Calculated properties

Task: estimate the r2SCAN+rVV10 result for Cu16Hg7IrSi8Te24S8 (Cm).
Answer: E_f -0.17 eV atom⁻¹

Q: What does r²SCAN give for Ag8Sn3 (P21/m)?
A: The E_f is 0.03 eV atom⁻¹.